First-principles data

Crystal	Space group	System	Method	Remark	⁵⁷Fe Fermi contact coupling [MHz]	Iron-57 axial hyperfine constant (A∥ − A_iso)/2 [MHz]
beta-Ga2O3	C2/m	Fe on Ga's site next to In on Ga's site, charge 0, spin 5/2, on the Ga site with 6 O at a mean 2.00 Å and the Ga site with 6 O at a mean 2.00 Å, about C1 symmetry, nucleus: Fe with 6 O at 1.94 to 2.12 Å, part of the defect and with the most spin	PBEsol on HSE06 geometries	transition-metal guests' couplings missed their lab check; the orbital term is left out, and may be large	-16.5	0.14